Within PET-OMAD-S (machine-learned potential), Ag₂CdHfSe₂Te₂ (space group Fmm2, orthorhombic) is found to have a mean atomic volume of 29.6 Å³ per atom.

Within DFT-LDA, Cs₂MoOBr₅ (space group I4mm, tetragonal) (on the lattice of Cs2MoOCl5) is found to have a maximum atom-resolved spin moment of 0.886 μ_B.